Within r²SCAN, a HfW(1 1 0) slab in No. 221 (film 7.0 angstroms in thickness) (remark: doubtful: it includes the strain energy of another functional's geometry) is found to have a surface energy γ of 2.3 J/m².